Simulation summary

Q: What does PBEsol give for the (3 3 -2) face of tungsten disilicide (C11b structure, unreconstructed, vicinal to (110), third lowest-energy edge termination in PBEsol at midway chemical potentials, whose least coordinated atom is W with 5 neighbours, with 1 fewer Si atom per period than the crystal and its terraces would have) (remark: not checked against measurements)?
A: The work function is 4.11 eV.